Computed values

[r²SCAN] Mn₂Zn₅ in C2/c: ΔH_f = -0.06 eV atom⁻¹
[r²SCAN+U] Ba2FeO4 in P21/c: splitting between the top valence band and the next same-spin band = 0.00 eV
[r²SCAN+U] Ca₂AgCuF₈ in P-1: ΔH_f = -2.91 eV atom⁻¹
[r²SCAN+rVV10] Rb₂CuTaS₄ in Fddd: a-axis hole mass m_h,a = 1.2 m0, m_h* along b = 6.5 m0